With r2SCAN+U, we obtain for orthorhombic Ba2La3Cr3Ti2O15 (Cmmm, No. 65) a cell volume per atom of 12.1 Å3/atom.

With r²SCAN, we obtain for monoclinic Sc6RuAl3 (P21/m, No. 11) a cell volume per atom of 19.8 Å3/atom.

With r2SCAN+rVV10, we obtain for trigonal CsBiMgBr6 (P312, No. 149) a cell volume per atom of 39.3 Å3/atom.

With r²SCAN, we obtain for hexagonal CaLaPd6 (P-6m2, No. 187) a cell volume per atom of 18.1 Å3/atom.

Calculations on TbAg2O4 (C2/c) with r²SCAN yield a cell volume per atom of 12.6 Å3/atom.

Calculations on orthorhombic Fe7Co (Pmmm, No. 47) with r²SCAN yield a cell volume per atom of 11.6 Å3/atom.

Calculations on CsBa2PuO6 (P21/c) with r2SCAN+U yield a cell volume per atom of 19.6 Å3/atom.

With r²SCAN, we obtain for Mn3AuN (Pm-3m) a cell volume per atom of 13.0 Å3/atom.

With r2SCAN+rVV10, we obtain for orthorhombic FrK4Br5 (Immm, No. 71) a cell volume per atom of 38.3 Å3/atom.

With r²SCAN, we obtain for monoclinic Ca8Mg2Ga (C2/m, No. 12) a cell volume per atom of 35.2 Å3/atom.

With r²SCAN, we obtain for MnTi4N5 (I4/m) a cell volume per atom of 9.5 Å3/atom.

Calculations on monoclinic PmP3O9 (Cc, No. 9) with r²SCAN yield a cell volume per atom of 15.5 Å3/atom.